Simulation summary

## clean α-Al2O3(0001), intact adsorbed NbCl5, adsorbed at an areal density of 0.73/nm²
r²SCAN on r²SCAN+rVV10 geometries results
remark: at best metastable, as a reacted form is lower
shift of the vacuum level by the adsorbate (relative to the adsorbate-free surface): 0.82 eV

## amorphous In-Ga-Zn oxide (In:Ga:Zn = 10:1:1), O atom (bonded to 2 In and 2 Zn; 2.93 Å from the defect) at an O vacancy (charge +2; the missing O was bonded to 2 In and 2 Zn; nearest metals Zn at 2.2 Å, In at 2.3 Å, In at 2.5 Å, Zn at 2.5 Å and In at 3.4 Å)
r²SCAN results
remark: such values missed their lab check; a learned potential made the glass
quadrupole coupling C_Q of ¹⁷O: -2.08 MHz
field-gradient asymmetry η: 0.52

## bare θ-TaN(0001), ending in Ta, surface Ta atom (bonded to 3 N, and to N of the adsorbate; 0.1 Å above the adsorbate-free surface's top heavy atom) beside reacted SiMe2(NMe2)2 (split into C4H12NSi (on Ta) and C2H6N (on Ta)), adsorbed at an areal density of 1.12/nm²
PBEsol ΔSCF on r²SCAN+rVV10 geometries results
remark: its lab check passed, but had no case like this; the surface is metastable, as it has a lower form; other products may be lower
core-level Ta 4f7/2 binding-energy shift (relative to the substrate's own line): -0.63 eV

## Mg at the Σ5 symmetric tilt GB in bcc W with boundary plane (310) and tilt axis [001], substituted for W, areal solute concentration 1.26 atoms/nm²
PBEsol + Landauer transport results
remark: the same calculation in r2SCAN missed its lab check on pure metals' clean boundaries; may not be converged
specific resistance added to the clean boundary's: 0.2 fΩ m²
specific resistance: 1.23 fΩ m²
mean electron reflection probability: 53.8 %
Landauer conductance per area: 0.4392 ×10¹⁵ S/m²

## single interstitial Bi atom in a-La2O3, q = +3, E_F = E_g/2 above the VBM, average of the lowest-energy sites of all cells
PBEsol on r²SCAN geometries results
remark: not checked against measurements; a learned potential made the glass; the glass settled further in some cells; this method may prefer other sites
solution energy (against bulk Bi): 0.27 eV
solution energy (against a free Bi atom): -2.63 eV

## single Fe adatom at a square-microfacet (A-type) step on the Os(0001) surface
transition-state theory on RPBE with r²SCAN+rVV10's prefactor results
remark: the same calculation in r2SCAN+rVV10 missed its lab check on barriers
rate per path of descending the step by a hop (25 °C): 26000 s⁻¹
rate per path of descending the step by a hop (100 °C): 1.1e+06 s⁻¹
rate per path of descending the step by a hop (250 °C): 7.9e+07 s⁻¹
rate per path of descending the step by a hop (400 °C): 8.4e+08 s⁻¹

## gallium zinc oxide (amorphous, 5 Ga per 1 Zn), Ga atom (bonded to 5 O; 4.00 Å from the defect) at interstitial H (charge +1; as a hydroxyl; nearest metals Ga at 2.4 Å, Ga at 2.4 Å, Ga at 2.8 Å, Ga at 3.0 Å and Ga at 3.1 Å)
LAK on r²SCAN geometries results
remark: such values missed their lab check; a learned potential made the glass
quadrupole coupling C_Q of ⁷¹Ga: 5.9 MHz

## Mo(PF3)6/Mo(110)
detailed balance with unit sticking on r²SCAN+rVV10//rev-vdW-DF2 results
remark: the same calculation in rev-vdW-DF2 missed its lab check on binding energies
log10 of the desorption rate constant in s⁻¹ (200 °C): 11.4
log10 of the desorption rate constant in s⁻¹ (300 °C): 12.4
log10 of the desorption rate constant in s⁻¹ (400 °C): 13.1

## fluorinated m-HfO2(001) with 7.6 bridging F/nm², surface O atom (bonded to 2 Hf, and to C of the adsorbate; 0.1 Å below the adsorbate-free surface's top heavy atom) beside reacted hexafluorobutadiene (split into C4F5 (on Hf and O) and F (on Hf)), adsorbed at an areal density of 0.95/nm²
r²SCAN on r²SCAN+rVV10 geometries results
remark: one of several forms of this termination; the surface is metastable, as it has a lower form; other products may be lower
Bader charge of O (ground state): -1.23 e
Bader charge of O (with the core hole, counting its charge): -0.73 e

## C_O in the TiN(001)/a-Al2O3/TiN(001) stack with 5.2 excess O per nm², 3-fold Al-coordinated site in a-Al2O3, 8.7 Å from the electrode's outermost plane at interface 1, 8.6×10¹³ cm⁻²
r²SCAN results
remark: one site in one model; includes another atom's leaving its site
charge state at the electrode's Fermi level: 2 e
number of Bader electrons that the electrode gains from the defect: 0.72
Bader charge of the C atom: -0.29 e
length of the C atom's shortest bond, to O: 1.300 Å

## reaction Co(iPr-dad)2(g) + SiH4(g) → CoSi(s) + iPr-dad(g) + CH3CH(CH3)NCCHNC(CH3)CH3(g) + 3 H2(g), iPr-dad: 1,4-diisopropyl-1,4-diazabutadiene
r²SCAN+rVV10//rev-vdW-DF2 results
remark: this method missed its lab check, putting depositions too far uphill
electronic reaction energy: 1.44 eV
reaction free energy with each gas at 1 bar (200 °C): -1.06 eV
reaction free energy with each gas at 1 bar (300 °C): -1.51 eV
reaction free energy with each gas at 1 bar (400 °C): -1.96 eV

## the reaction NiCl2* → NiCl* + Cl* on Ni/Si-terminated NiSi(111) precovered with 7.8 Ni per nm², 1.16 nm² cell
harmonic transition-state theory on rev-vdW-DF2 results
remark: this method missed its lab check on clean surfaces' barriers; it may split as it lands; the barrier may be too high, as the path starts above the reactants' lowest state; the saddle has no imaginary mode on a rigid slab
log10 of the forward rate constant in s⁻¹ (200 °C): 9.8
log10 of the forward rate constant in s⁻¹ (300 °C): 10.3
log10 of the forward rate constant in s⁻¹ (400 °C): 10.6

## zinc-blende InP in F-43m, Sn on In's site next to a vacancy of P, charge +1, spin 1/2, about Cs symmetry, nucleus: P with 3 In at 2.57 Å and 1 Sn at 2.61 Å, 4.83 Å from the atom with the most spin
HSE results
remark: this charge is never the stable one; the isotropic part lacks core polarization
principal ³¹P hyperfine value (smallest in size): 62.2 MHz
principal ³¹P hyperfine value (middle in size): 63.0 MHz
principal ³¹P hyperfine value (largest in size): 88.6 MHz

## a-LaAlO3, reaction Al-O + NH3 → Al-NH2 + H-O of one molecule with one Al-O bond, after reaction, 1.79 Å bond chosen as representative, attacked AlO_4 site, leaving O bound to 2 Al and 1 La at 93° and 126° to the reacting bond
r²SCAN+rVV10 results
remark: a learned potential made the glass; other bonds change too; the attacked bond doesn't fully break
Bader charge of the attacked Al: 2.49 e
Bader charge of the leaving O: -1.57 e
Bader charge of the molecule's N: -1.60 e
Bader charge of the transferred H: 0.64 e

## initially bare Nb(110), after adsorbing 3.3 S per nm², 0.92 nm² cell
r²SCAN+rVV10 results
remark: from a provisional projection
mean S-Nb ICOHP (added S bonded to 4 Nb): -2.75 eV
mean S-Nb bond order ICOBI (added S bonded to 4 Nb): 0.47

## one O2 molecule on free-standing graphene containing a divacancy with 4 O atoms substituted at its rim
RPBE-D3(0) on r²SCAN+rVV10 geometries results
remark: r2SCAN+rVV10 missed its lab check on the few such cases measured; partly strain, at r2SCAN+rVV10's lattice constant
energy relative to the free gas (at the transition state for passing through): 4.10 eV
barrier to pass through the sheet from its physisorption well: 4.23 eV

## bare (111)-oriented rhodium surface, ordered monolayer of the amine C12H27N (R-NH2 → RNH2*, R = dodecyl), coverage 4.6 molecules nm⁻², 2 per surface cell
BEEF-vdW on rev-vdW-DF2 geometries results
remark: not checked against measurements
reaction energy per molecule (from the uncoated surface and the gas, negative if favourable): -1.36 eV
work function of the uncoated surface: 5.36 eV

## Sb2Te3, knocked-on antimony atom, tetradymite, 140-atom cell, T = 0 K, lattice relaxed with r2SCAN+rVV10, knock-on atom with 6 Te neighbours, direction about 3° from pointing straight at one of them, 3° from pointing straight at a bonded neighbour, 54° to the c axis, 0.1 Å miss distance from the Te atom 3.0 Å ahead, one MD trajectory, recoil energy 14.3 eV
r²SCAN results
remark: not checked against measurements
potential energy over the perfect crystal's (at the trajectory's highest frame): 10.26 eV

## wurtzite AlN in P63mc, (Zn_{Al} + Be_{Al}) complex, charge +1, spin 3/2, about Cs symmetry, nucleus: Be with 3 N at 1.69 to 1.77 Å, part of the defect, 2.56 Å from the atom with the most spin
DD-PBE0 on HSE06 geometries results
remark: a lower, rearranged state exists; a state with opposed spins is lower; the ground state is unsure
isotropic ⁹Be hyperfine coupling a: 1.44 MHz
axial ⁹Be hyperfine coupling b (A∥ = a + 2b): 0.36 MHz
quadrupole coupling eQVzz/h of ⁹Be: 2.02 MHz
net spin on the atom (in its Voronoi cell): 0.015 electrons

## near-interface V_O in an Al2O3/SiO2/Si(001) heterostructure, 1.4 Å deep in a-SiO2 on the lower Si(001) face, interface 4, 2 Si neighbours
r²SCAN results
remark: one site in one model; one charge is only metastable; the same calculation in HSE06 missed its lab check
transition level above valence band of Si (+1/0): -0.78 eV
transition level above valence band of Si (0/-1): 1.15 eV

## inward diffusion of N on ferromagnetic Ni (111), N coverage 4.2 nm⁻² (2 per cell), least strongly bound atom, lowest-energy adsorption site → lowest-energy subsurface site (depth ≤ 2.15 Å), others stay on the surface
BEEF-vdW on rescaled rev-vdW-DF2 geometries results
remark: not checked against measurements; the saddle leads to a state with another adatom moved
overall barrier (without zero-point energy): 1.06 eV

## uncovered MgO(100), band of the O-Si stretch of Si bonded to three C and O (one mode per cell) at the reacting site after the step SiMe3(NMe2) → SiMe3* + NMe2*, 1.4 nm² per periodic cell
r²SCAN+rVV10 results
remark: not checked against measurements; the product may have lower forms
infrared intensity (per cell, field normal to the surface): 34 km/mol

## OH-terminated SiO2(101) (α-cristobalite, single silanols, 4.9 OH nm⁻²), etch step (*CH2)SiF3 + H2O(g) → *CH3 + SiF3(OH)(g) (H2O breaking the last Si-C back bond), A_cell = 1.63 nm²
transition-state theory on HSE06-D3(BJ)//r²SCAN+rVV10 with a CCSD(T) cluster correction results
remark: r2SCAN+rVV10 missed its lab check on barriers
log10 of the rate of crossing the barrier in s⁻¹ (from the gas at 1 Torr, per free site, 25 °C): -26.6
log10 of the rate of crossing the barrier in s⁻¹ (from the gas at 1 Torr, per free site, 250 °C): -14.6
log10 of the rate of crossing the barrier in s⁻¹ (from the gas at 1 Torr, per free site, 600 °C): -8.1
log10 of the rate constant of crossing the barrier in s⁻¹ (from the adsorbed state, 25 °C): -24.9
log10 of the rate constant of crossing the barrier in s⁻¹ (from the adsorbed state, 250 °C): -9.5
log10 of the rate constant of crossing the barrier in s⁻¹ (from the adsorbed state, 600 °C): -1.3

## gallium zinc oxide (amorphous, 2 Ga per 1 Zn), O atom (bonded to 1 Ga and 3 Zn; 3.44 Å from the defect) at interstitial H (charge +1; as a hydroxyl; nearest metals Ga at 2.3 Å, Zn at 2.6 Å, Zn at 2.6 Å, Ga at 3.1 Å and Zn at 3.1 Å)
r²SCAN results
remark: such values missed their lab check; a learned potential made the glass
quadrupole coupling C_Q of ¹⁷O: 3.57 MHz
field-gradient asymmetry η: 0.37